Mg2Zn4Se5Te in Cm, #8, biaxially strained by +2% in the (100) plane / DFT (LDA) / computed band gap 0.84 eV
Rb2In2As2O in C2/m, #12 / LAK / ΔEf -0.96 eV per atom
HfZr5O6 in P-62m / HISS+SOC / computed band gap 0.00 eV
Nb2Co3Zn2 in R-3m, #166, spins antiparallel between neighbouring (10-10) planes / DFT (PBEsol) / R(589 nm) 51.70 % / refractive index at 589 nm 4.023 / extinction coefficient at 589 nm 2.844 / refractive index at 193 nm 1.102 / extinction coefficient at 193 nm 2.429
ordered Cd0.2Hg0.8Se in I-4, #82, biaxially strained by -4.5% in the (001) plane / PET-MAD-S 1.6+D3(BJ) (machine-learned potential) / elastic strain energy 12.20 meV/atom / direction-averaged in-plane stress σip (positive for tension) -1.655 GPa
Na2CdSiSe4 in I-42m / hybrid DFT (HSE06) / computed lowest direct band-gap energy E_dir 2.612 eV / median of the optical transition energies 6.916 eV
La2YScO6 in P-6m2, #187, ε_[0001] = -3%, uniaxial / B3PW91 / computed lowest direct band-gap energy E_dir 3.408 eV
BaGd2S3 in C2/m, #12 / DFT (PBEsol) / magnetization M 0.00 Bohr magnetons per atom
Ba4P2S in Fd-3m, #227 / PBEsol+D3(BJ) / ΔEf -1.36 eV per atom
NbB2 in P63/mmc, on the lattice of WB2 / DFT (PBEsol) / bulk modulus B 368 GPa
MgZrPd2 in P63/mmc / EAM (force field) (remark: doubtful: it relaxed to a cell whose proportions differ from the given one's by over 8%) / lowest q = 0 optical phonon frequency ν_opt (minus sign if imaginary) 56.96 1/cm
SrHfSe3 in Cmcm, #63 / optB88-vdW / computed band gap 0.56 eV
MoIrCo in P21/m, #11 / MACE-MPA-0 (machine-learned potential) / bulk modulus B 278 GPa
SnZnSSe in P3m1, #156, biaxially strained by +2% in the (0001) plane / rev-vdW-DF2 / V/N 26.6 Å3/atom
Fe4IrPdGe2 in P-4m2, #115 / DFT (PBEsol) / density ρ 11.01 g/cc / average nearest-neighbor distance 2.545 Å / cell length a 3.892 Å / cell length c 6.647 Å / mean distance d_avg of the 8 nearest atoms from the Pd site 2.573 Å
ZnTiO3 in Pnma / DFT (r2SCAN) / V/N 10.0 Å3/atom
Zr2Sn2PtSe10 in P3m1, #156 / r2SCAN+rVV10 / V/N 25.1 Å3/atom
TiZrTaSe6 in P3m1, #156 / GAM / average DOS within approximately ±0.2 eV of the Fermi level 0.408 states/eV per atom
Nb4GaC3 in P63/mmc, #194, (0001) plane strained biaxially by +1.6%, remaining dimensions unchanged / DFT (PBEsol) / average DOS within approximately ±0.4 eV of the Fermi level 0.313 states/eV per atom / elastic strain energy 10.82 meV/atom / direction-averaged in-plane stress σip (positive for tension) 8.769 GPa
Cd2Hg2ZnSe5 in I-4m2 / DFT (r2SCAN) (remark: doubtful: the gap is so narrow that the bands may be inverted) / average electron effective mass 0.04 m0
cubic BaTiO3 in Pm-3m, #221, biaxially strained by -0.8% in the (001) plane / PET-MAD-S 1.6 (machine-learned potential) / elastic strain energy 1.750 meV/atom / direction-averaged in-plane stress σip (positive for tension) -2.787 GPa
CaRhFeAsP in Imm2, #44, applied [010]–[001] shear of +0.75% / mBEEF / average DOS within approximately ±0.2 eV of the Fermi level 0.378 states/eV per atom / elastic strain energy 0.093 meV/atom / τ 0.250 GPa
C16H11BrO in P21/c, #14, external pressure of 3 GPa / r2SCAN+D3(BJ) (remark: doubtful: the cell isn't fully relaxed) / average electron effective mass 4.21 m0
CoNi3GeSi3 in R3, +3% biaxial strain in the (0001) plane, other dimensions held / DFT (r2SCAN) / computed band gap 0.00 eV
TaSn3S3Se5 in Pm / r2SCAN+rVV10 / ΔEf -0.61 eV per atom
Hf5Ga2C3 in R-3m, #166 / DFT (PBEsol) / average DOS within approximately ±0.2 eV of the Fermi level 0.261 states/eV per atom
NaCdPS4 in I-4, #82 / DFT (PBEsol) / average electron effective mass 0.41 m0
ordered SrCaSi0.5Ge0.5 in Imma, #74, biaxially strained by +3% in the (001) plane / DFT (r2SCAN) / average electron effective mass 0.34 m0
RhNiAgIn3 in Amm2, +2% biaxial strain in the (001) plane, other dimensions held / DFT (PBEsol) / average DOS within approximately ±0.2 eV of the Fermi level 0.458 states/eV per atom / direction-averaged in-plane stress σip (positive for tension) 5.089 GPa
C5H4Br2OS2 in C2/c, at 3 GPa / HSE06+D3(BJ) / average electron effective mass 0.89 m0
ordered In0.1Ga0.1Al0.8As0.4P0.6 in Pm, #6, biaxially strained by +0.75% in the (001) plane / r2SCAN50 / computed band gap 4.28 eV
MgPd2Ag in Fm-3m, #225 / DFT (LDA) / V/N 15.0 Å3/atom